Simulation summary

- chromium manganese cobalt germanide CrMn4Co10Ge5 in R-3m: DFT (PBE) unit-cell parameter a 4.054 Å, c-axis length 49.64 Å